Calculated properties

When CoGa2LaMg (P4/mmm) is calculated with DFT (r2SCAN), the average atomic basin volume of lanthanum from Bader analysis is 25.6 Å³, the average atomic basin volume of magnesium from Bader analysis is 7.9 Å³, the average atomic basin volume of cobalt from Bader analysis is 21.7 Å³ and the average atomic basin volume of gallium from Bader analysis is 22.5 Å³.
When K4NiBr6 (R-3c) is calculated with r2SCAN+U+rVV10, the average atomic basin volume of potassium from Bader analysis is 21.4 Å³, the average atomic basin volume of nickel from Bader analysis is 11.7 Å³ and the average atomic basin volume of bromine from Bader analysis is 39.1 Å³.
We ran r2SCAN+rVV10 on In2Se3 (C2/m) and found that its average atomic basin volume of indium from Bader analysis is 16.8 Å³ and its average atomic basin volume of selenium from Bader analysis is 32.2 Å³.
We ran r2SCAN+rVV10 on Cl6H2Ru (C2/c) and found that its average atomic basin volume of ruthenium from Bader analysis is 12.6 Å³, its average atomic basin volume of hydrogen from Bader analysis is 4.0 Å³ and its average atomic basin volume of chlorine from Bader analysis is 28.8 Å³.
We ran DFT (r2SCAN) on LaP5Y4 (Immm) and found that its average atomic basin volume of lanthanum from Bader analysis is 20.9 Å³, its average atomic basin volume of yttrium from Bader analysis is 15.3 Å³ and its average atomic basin volume of phosphorus from Bader analysis is 31.5 Å³.
When NiNpOsU (F-43m) is calculated with DFT (r2SCAN), the average atomic basin volume of uranium from Bader analysis is 17.2 Å³, the average atomic basin volume of neptunium from Bader analysis is 17.3 Å³, the average atomic basin volume of nickel from Bader analysis is 11.9 Å³ and the average atomic basin volume of osmium from Bader analysis is 18.1 Å³.
We ran r2SCAN+U on F6FeK2Tl (P2_1/c) and found that its average atomic basin volume of potassium from Bader analysis is 19.7 Å³, its average atomic basin volume of thallium from Bader analysis is 29.2 Å³, its average atomic basin volume of iron from Bader analysis is 7.3 Å³ and its average atomic basin volume of fluorine from Bader analysis is 16.2 Å³.
When Ca2CrO7V (Cm) is calculated with r2SCAN+U, the average atomic basin volume of calcium from Bader analysis is 12.6 Å³, the average atomic basin volume of chromium from Bader analysis is 7.5 Å³, the average atomic basin volume of vanadium from Bader analysis is 7.5 Å³ and the average atomic basin volume of oxygen from Bader analysis is 17.2 Å³.
We ran DFT (r2SCAN) on Mg2Ni3Zn (R-3m) and found that its average atomic basin volume of magnesium from Bader analysis is 5.9 Å³, its average atomic basin volume of nickel from Bader analysis is 17.8 Å³ and its average atomic basin volume of zinc from Bader analysis is 15.7 Å³.
When Ge3NiP4 (I-42m) is calculated with DFT (r2SCAN), the average atomic basin volume of nickel from Bader analysis is 13.8 Å³, the average atomic basin volume of germanium from Bader analysis is 16.9 Å³ and the average atomic basin volume of phosphorus from Bader analysis is 21.5 Å³.
When GaIn4Zr5 (P4/mmm) is calculated with DFT (r2SCAN), the average atomic basin volume of zirconium from Bader analysis is 18.0 Å³, the average atomic basin volume of indium from Bader analysis is 25.4 Å³ and the average atomic basin volume of gallium from Bader analysis is 21.2 Å³.
When PSn2Ti6 (P-62m) is calculated with DFT (r2SCAN), the average atomic basin volume of titanium from Bader analysis is 12.8 Å³, the average atomic basin volume of tin from Bader analysis is 29.3 Å³ and the average atomic basin volume of phosphorus from Bader analysis is 22.1 Å³.